DFT results

| formula | symmetry | system | method | remark | result |
|---|---|---|---|---|---|
| tetragonal MgFeIr2 | #123 | - | GGA-PBEsol | - | density of electronic states g(E) within roughly 0.4 eV on either side of the Fermi level 0.881 states/eV per atom; largest single-site spin moment (m_max) 2.029 μB |
| tetragonal SrTiPd6 | #123 | neutral Sr-site vacancy (VSr), 32-atom cell, chemical potentials of the pure elements | TM | doubtful: it includes the strain energy of another functional's geometry | formation energy 3.32 eV |